We ran DFT (r2SCAN) on Pr5Sn3 intermetallic [#140] and found that its heat of formation is -0.81 eV/atom.
We ran r2SCAN+U on calcium holmium uranium oxide (Ca2HoUO6) [#146] and found that its μ_net without 4f moments is 1 μB per formula unit and its magnetic polarization J with 4f moments omitted is 0.080 T.
When FrLi5(BO3)2 [C2/c] is calculated with DFT (r2SCAN), the mean Bader atomic volume of francium is 40.9 Å3, the mean Bader atomic volume of lithium is 3.0 Å3, the mean Bader atomic volume of boron is 1.7 Å3 and the mean Bader atomic volume of oxygen is 17.7 Å3.
When Ca3Cu2In9 intermetallic [#71] is calculated with DFT (r2SCAN), the R(450 nm) is 66 %, the R(550 nm) is 63 %, the R(633 nm) is 63 % and the R(650 nm) is 63 %.